## CuHf$_{2}$Si$_{4}$ (Cmcm, no. 63), (0 2 1) facet
DFT-r2SCAN results
work function: 4.64 eV

## VTiS$_{3}$ (P2$_{1}$/m, no. 11)
DFT-r2SCAN results
transmittance of daylight through a film 10 nm thick: 55 %
plasmonic quality −ε1/ε2 at 633 nm: 0.00
reflectance at 633 nm: 31 %
contrast of the reflectance between polarisations at 633 nm: 8 points
mean ε2 of the transitions between bands from 800 to 2500 nm: 15.2
mean absorption of a small sphere in water from 700 to 1350 nm: 7.5 μm² per μm³

## Sc3SeS2 (P-3m1), no spin
DFT-r2SCAN results
formation energy: -2.01 eV per atom

## Al$_{4}$Mn (I4/m, no. 87), (1 2 1) facet
DFT-r2SCAN results
surface energy: 0.96 J/m²

## NiY$_{2}$BaO$_{5}$ (Immm, no. 71)
Boltzmann equation in the hybrid HSE06 results
remark: without scattering by spins
ratio of the lattice thermal conductivity in HSE06 at 300 K in the best direction to that in the worst: 1.53
lattice thermal conductivity in HSE06 at 300 K in the worst direction: 2.33 W/(m K)
mean lattice thermal conductivity at 300 K by the Boltzmann equation in HSE06: 2.91 W/(m K)

## CuRuO4 (Cmmm), (311) surface
DFT-r2SCAN results
work function: 6.32 eV

## GaSrGe (P6$_{3}$/mmc, no. 194)
DFT-r2SCAN results
phonon-limited resistivity at 300 K along the best direction in r2SCAN, with any correction for spin-orbit coupling: 72.91 μΩ cm

## 413 MAX phase Ti$_{4}$AlN$_{3}$
r2SCAN+rVV10, from the optical spectrum results
plasma energy of the free electrons: 1.69 eV